First-principles data

Q: What does r²SCAN give for Fe₂Co (space group P2₁/m)?
A: The resistivity–mean free path product along the worst axis is 11.2 ×10⁻¹⁶ Ω m² and the spin polarisation of the current is 70 %.